Calculated properties

Compound & Space group & System & Method & Remark & Specific surface energy [J m⁻²] & experimental value \\
\hline
rock-salt TiN & Fm-3m & (110) surface, 7.5 Å film & DFT-LDA & doubtful: it includes the strain energy of another functional's geometry & 3.21 & - \\
hexagonal Gd2O3 & P-3m1 & (0001) surface, 11.9 Å film & WC & doubtful: it includes the strain energy of another functional's geometry & 0.92 & - \\
Al1 As4 Ga3 (0 1 0) surface & No. 8 & 6.1-Å-thick slab & PET-OMat-S (machine-learned potential) & - & 0.56 & - \\
PtPdGeSi & P21/m & (010) surface, 7.2 Å film & GGA-PBE & doubtful: it includes the strain energy of another functional's geometry & 1.25 & - \\
C3 Hf1 Ta2 (1 1 0) surface & No. 139 & 9.0-Å-thick slab & PET-OMAD-S (machine-learned potential) & - & 1.69 & - \\
rocksalt tin telluride (0 0 1) surface & No. 225 & 18.9-Å-thick slab & GGA-PBE & doubtful: it includes the strain energy of another functional's geometry & 0.14 & - \\
Cu4 Pt1 (10$\bar{1}$1) surface & No. 166 & 4.5-Å-thick slab & MEAM (force field) & - & 1.41 & - \\
SiGe2N4 & P21/m & (010) surface, 4.5 Å film & SevenNet-0 (machine-learned potential) & - & 2.09 & - \\
ZrTiO4 & P21 & (001) surface, 15.4 Å film & r2SCAN meta-GGA & - & 2.49 & - \\
Mo1 Ru1 (11$\bar{2}$0) surface & No. 187 & 9.6-Å-thick slab & DFT-LDA & doubtful: it includes the strain energy of another functional's geometry & 3.15 & - \\
Fe2 Mn1 Ni3 (1 1 0) surface & No. 47 & 6.1-Å-thick slab & r2SCAN meta-GGA & doubtful: it includes the strain energy of another functional's geometry & 2.04 & - \\
beta-Si3N4 & P63/m & (0001) surface, 4.4 Å film & PET-MAD-S 1.6 (machine-learned potential) & - & 3.12 & Si3N4 (phase not stated): mean surface energy = 1.8 J/m² (clean powder) \\
Cd1 O2 Zn1 (0 1 0) surface & No. 26 & 18.2-Å-thick slab & MACE-MPA-0+D3(BJ) (machine-learned potential) & - & 1.01 & - \\
moganite (silica) & - & (0 0 1)-oriented surface, 10.3-Å-thick slab & GGA-PBEsol & - & 2.20 & SiO2 (amorphous): mean surface energy = 0.27 J/m² (surface enthalpy) \\
tin dioxide (0001) surface & No. 154 & 12.5-Å-thick slab & MACE-MPA-0 (machine-learned potential) & - & 0.23 & - \\
Ag2 Ba1 Ga1 (11$\bar{2}$0) surface & No. 166 & 4.6-Å-thick slab & GGA-PBEsol & - & 0.71 & - \\
magnesium silicon nitride (11$\bar{2}$0) surface & No. 156 & 7.7-Å-thick slab & r2SCAN meta-GGA & doubtful: it includes the strain energy of another functional's geometry & 1.08 & - \\
Au1 Pd1 Sn8 (0 1 0) surface & No. 21 & 17.3-Å-thick slab & r2SCAN+rVV10 & - & 0.60 & - \\
double perovskite BYNO (1 1 0) surface & - & 12.0-Å-thick slab & SevenNet-0 (machine-learned potential) & - & 1.10 & - \\
Ga2AlP2As & P3m1 & (11-20) surface, 7.9 Å film & GGA-PBE & - & 0.71 & - \\
C1 Ge1 Si2 (1 0 0) surface & No. 115 & 5.2-Å-thick slab & GGA-PBEsol & - & 1.22 & - \\
Al1 Ga4 P5 (1 0 0) surface & No. 119 & 7.8-Å-thick slab & RPBE & doubtful: it includes the strain energy of another functional's geometry & 0.70 & - \\
Nb1 O4 V1 (1 0 0) surface & No. 44 & 7.9-Å-thick slab & GGA-PBEsol & - & 0.57 & - \\
As2 Be1 Sn1 (11$\bar{2}$0) surface & No. 160 & 4.0-Å-thick slab & MACE-MPA-0+D3(BJ) (machine-learned potential) & - & 0.80 & - \\
Si2 Ti1 V1 (1 0 0) surface & No. 71 & 5.1-Å-thick slab & GGA-PBE & doubtful: it includes the strain energy of another functional's geometry & 1.77 & - \\
rocksalt zinc oxide (1 1 0) surface & No. 225 & 4.6-Å-thick slab & BLYP & doubtful: it includes the strain energy of another functional's geometry & 1.26 & - \\
CsCl-type SiRu (1 1 0) surface & - & 10.3-Å-thick slab & PET-OMat-S (machine-learned potential) & - & 1.54 & - \\
Nb & Im-3m & (110) surface, 14.0 Å film & GGA-PBE & - & 2.07 & Nb (Im-3m): mean surface energy = 2.21 J/m² (at melting point, in vacuum, zero creep) \\
orthorhombic lanthanum tantalate (0 1 0) surface & - & 22.5-Å-thick slab & GGA-PBE & - & 0.67 & - \\
Cu3Au-type PdAu$_{3}$ (1 1 1) surface & - & 7.0-Å-thick slab & GGA-PBEsol & - & 1.17 & - \\
Cd1 Mg1 S2 (11$\bar{2}$0) surface & No. 166 & 3.8-Å-thick slab & r2SCAN meta-GGA & - & 0.62 & - \\
Ge1 Si1 W1 (0 0 1) surface & No. 63 & 11.6-Å-thick slab & GGA-PBE & - & 1.89 & - \\